formula & symmetry & system & theory & remark & result & experimental value \\
\hline
orthorhombic LaTaN$_{2}$O & Pbcm & - & vdW-DF & - & hole effective mass m$_{h}$* harmonically averaged over directions 2.725 m_e & - \\
LaRhPdIn2 & P4/nmm & (100) surface, 9.1 Å film & DFT-HSE06 & doubtful: it includes the strain energy of another functional's geometry & γ$_{surf}$ 0.9 J/m² & - \\
NbRh2Pt & P4/mmm & neutral Pt vacancy, 32-atom cell, from the pure elements & r²SCAN+D3(BJ) & - & formation energy 3.2 eV & - \\
hexagonal CuZnAs(11-20) surface & P6$_{3}$mc & 6.2 Å slab & PET-OMat-S (machine-learned potential) & - & γ$_{surf}$ 0.5 J/m² & - \\
monoclinic AgZn$_{4}$(001) surface & C2/m & 5.5 Å slab & DFT-HSE06 & doubtful: it includes the strain energy of another functional's geometry & γ$_{surf}$ 1.0 J/m² & - \\
PbMn2Cl6 & P-31m & (10-11) surface, 12.4 Å film & DFT-r2SCAN & - & γ$_{surf}$ 0.2 J/m² & - \\
hexagonal Hf$_{5}$GaSb$_{3}$ & P6$_{3}$/mcm & Al atom occupying a Ga lattice site (Al$_{\mathrm{Ga}}$), sublattice concentration 1/4 & MACE-MPA-0 (machine-learned potential) & - & substitution energy 0.6 eV & - \\
BaSrGa4O8 & Imm2 & Pb substituting for Ga, 1 in 8 & GW (G0W0 from r²SCAN) & doubtful & calculated largest energy gap near the Fermi level 2.009 eV & - \\
triclinic Pt$_{2}$Cu$_{13}$(100) surface & P-1 & 10.6 Å slab & r²SCAN+SOC & doubtful: it includes the strain energy of another functional's geometry & γ$_{surf}$ 1.8 J/m² & - \\
Ca3V2O8 & R-3m & - & DFT-PBEsol & - & threshold energy for strong absorption (10 per micrometer) 3.733 eV; reflectivity at 589 nm 15.94 %; refractive index at 589 nm 2.329; optical constant k at λ = 589 nm 0.000; refractive index at 193 nm 2.485; optical constant k at λ = 193 nm 0.990 & Ca3V2O8 (R3c): refractive index 1.89 (single crystal, about 2% Nd) \\
tetragonal Au$_{4}$Cu$_{5}$ & I4/mmm & - & WC & - & electronic DOS in a window of about ±0.4 eV centered on the Fermi energy 0.266 states/eV per atom & - \\
rhombohedral Ba$_{2}$PtGa & R3m & - & PET-OMAD-S (machine-learned potential) & - & volume 38 A^3/atom & - \\